Q: What does r2SCAN+rVV10 give for the reaction Cu(acac)2 → Cu(acac)* + acac* (dissociative adsorption) on adsorbate-free Ir(111) (A = 1.02 nm² per surface cell) (remark: crowded by its periodic images; the saddle covers only a later part of the step)?
A: The Bader charge of the reacting Ir atom at the transition state is 0.02 e and the Bader charge of the reacting Cu atom at the transition state is 0.79 e.